r²SCAN gives CuHfVO5 in Pnma a volume of 13 Å³/atom.
r²SCAN gives VWSn2 in Pmma a volume of 23 Å³/atom.
r2SCAN+rVV10 predicts that KHgSn in C2/m has a volume of 30 Å³/atom.
r²SCAN gives Ti7Mn8Ga in Pm-3m a volume of 14 Å³/atom.